We ran a dielectric-dependent hybrid + spin-orbit coupling on a LaₓBi₁₋ₓScO₃ (x = 0.5)/KTaₓSb₁₋ₓO₃ (x = 0.25) heterostructure on a (001) La₀.₅Bi₀.₅ScO₃ substrate (remark: this method failed a lab check: barrier for electrons) and found that its conduction band offset of the second layer with respect to the first layer is -2.534 eV.

We ran r2SCAN on the Ta₅Si₃–AlSb(110) interface and found that its interface energy E_int is 1.42 J/m².

We ran r2SCAN+rVV10 with HSE06 band edges on hexagonal InN(0001)A with a trigonal CaMg₂N₂(0001) overlayer and found that its valence band offset of the film with respect to the substrate is 0.43 eV and its conduction band offset of the film with respect to the substrate is 3.05 eV.

When Na(110) on a MgB-terminated aluminium diboride-structured MgB₂(101̄4) substrate is calculated with r2SCAN+rVV10, the work of separation W_sep is 1.14 J/m², the adhesion energy Wad (capped at twice the metal's surface energy) is 0.53 J/m², the Young contact angle θY is 0 degrees and the separation between the metal and substrate slabs is 1.98 Å.

We ran r2SCAN with HSE06 band edges on ScRh3 on 4H-SiC(000-1) (remark: this method failed its lab check) and found that its n-type Schottky barrier height is 1.01 eV and its p-type Schottky barrier height is 2.13 eV.

When a β-Ga₂O₃/β-(InₓGa₁₋ₓ)₂O₃ (x = 0.25) heterostructure on a (001) β-In₀.₂₅Ga₁.₇₅O₃ substrate is calculated with a dielectric-dependent hybrid + spin-orbit coupling (remark: this method failed a lab check: barrier for holes), the valence band offset of the first layer with respect to the second layer is -0.004 eV.

We ran r2SCAN+rVV10 on γ-AgI(110) with a chalcopyrite CuInTe₂(110) overlayer (remark: not checked against measurements) and found that its valence band offset of the film with respect to the substrate is 0.80 eV and its conduction band offset of the film with respect to the substrate is -0.46 eV.

We ran dielectric-dependent PBE0 on amorphous Zr0.7La0.3O1.13N0.48 on monolayer MoS2 (remark: a learned potential made the glass; this method failed its lab check) and found that its calculated Eg (insulator) is 3.880 eV.

When Fm-3m Co2FeAl(100) on Cmcm TiSi2(010) is calculated with r2SCAN+rVV10, the work of separation W_sep is 4.68 J/m², the shortest interatomic distance across the interface is 2.16 Å and the ΔΦ (film relative to the substrate) is -1.09 eV.

When Pnnm PtO2(100) on P-3m1 SrMg2Bi2(10-11) is calculated with r2SCAN+rVV10 with HSE06 band edges, the valence band offset of the film with respect to the substrate is -1.04 eV and the conduction band offset of the film with respect to the substrate is 0.51 eV.

We ran r2SCAN on a-TiZrO₄ on 4H-SiC (remark: a learned potential made the glass) and found that its gate dielectric density is 4.289 g/cm^3 and its gate dielectric optical permittivity ε_opt is 4.565.

When Ni(111) on SrO(110) (rock salt structure) is calculated with r2SCAN+rVV10 with HSE06 band edges, the n-type Schottky barrier height is 1.98 eV.

We ran r2SCAN on largely disordered AgCr/a-HfO₂ (remark: a learned potential made the glass) and found that its work function of the separated electrode is 3.945 eV and its unrelaxed Wad is 1.325 J/m².

When the 1L MoS₂/Ir(100) interface is calculated with r2SCAN+rVV10 with HSE06 band edges (remark: this method failed a lab check: a barrier's change between two contacts, against spectra), the n-type Schottky barrier height is 0.855 eV and the p-type Schottky barrier height is 1.222 eV.

We ran dielectric-dependent PBE0 on a-Al₀.₈Er₀.₂O₁.₅ on SiGe₃ (remark: a learned potential made the glass; this method failed its lab check; 4f levels left out) and found that its calculated Eg (insulator) is 6.833 eV.

We ran r2SCAN+rVV10 on Nb(110) on an Al₂O₃(112̄0) (corundum type) substrate (remark: this method failed a lab check: a work of adhesion's change between two substrates) and found that its work of separation W_sep is 2.25 J/m², its adhesion energy Wad (capped at twice the metal's surface energy) is 2.25 J/m² and its Young contact angle θY is 95 degrees.

We ran r2SCAN+rVV10 on the hexagonal TaB₂(0001)/monoclinic Ta₂O₅(100) interface and found that its shortest interatomic distance across the interface is 2.08 Å and its potential step due to the interface dipole is -0.01 eV.

We ran r2SCAN+rVV10 on Ibam SiSe2(010) on R3m BaTiO3(11-20) and found that its work of separation W_sep is 0.27 J/m², its shortest interatomic distance across the interface is 2.78 Å and its potential step due to the interface dipole is -0.22 eV.

When largely disordered Ti3Ca on amorphous HfO2 is calculated with r2SCAN (remark: a learned potential made the glass; this method failed its lab check), the effective work function (EWF) is 3.389 eV.

When the Cr₃Ga–Ge(001) interface is calculated with r2SCAN, the interface energy E_int is 1.80 J/m².

We ran r2SCAN+rVV10 with HSE06 band edges on monolayer antimonene on Au(110) (remark: this method failed a lab check: a barrier's change between two contacts, against spectra) and found that its n-type Schottky barrier height is 0.751 eV and its p-type Schottky barrier height is 0.718 eV.

When the cubic TmMg(110)/rhombohedral Bi₂Se₃(0001) interface is calculated with r2SCAN+rVV10, the shortest interatomic distance across the interface is 2.49 Å and the potential step due to the interface dipole is -1.01 eV.

When cubic Ag₃PO₄(100) with an orthorhombic Sr₂In₂O₅(100) overlayer is calculated with r2SCAN+rVV10 with HSE06 band edges, the valence band offset of the film with respect to the substrate is 0.93 eV and the conduction band offset of the film with respect to the substrate is 1.46 eV.

When substitutional N on the Ge/Si site at the NiSi₀.₅Ge₀.₅(010)/Si₀.₅Ge₀.₅(001) interface (1.62·10¹⁴ at./cm²) is calculated with HSE06 (remark: another sort of site lies lower; a lone dopant may differ; an idealized interface; the same calculation in r2SCAN failed its lab check), the ΔE (substituting for Ge in bulk Si₀.₅Ge₀.₅, relative to the main interface site) is 1.81 eV, the energy of the impurity replacing Ge in the third atomic layer of Si₀.₅Ge₀.₅ with respect to the main interface site is 1.12 eV, the E(Ge site, 1st atomic layer of Si₀.₅Ge₀.₅) − E(main interface site) is 0.00 eV, the ΔE (interface interstitial minus main interface site) is -0.38 eV, the relative defect energy of X_Si in the interface, referred to the main interface site is 0.06 eV and the ΔE (substituting for Ge in bulk NiSi₀.₅Ge₀.₅, relative to the main interface site) is 3.03 eV.